Calculated properties

crystal	symmetry	method	result
Ba₂InBi₂F	P4₂/mcm	r2SCAN+rVV10	density 6.79 g/cc; cohesive energy per atom 3.82 eV/atom
CsBaTa₃Ru₈In₂Sn₅	Pmm2	r2SCAN+rVV10	equilibrium crystal shape (ECS) elongation 1.01; fraction of the Wulff shape covered by the predominant {hkl} family 85 %; mean surface energy of the equilibrium morphology 0.31 J/m2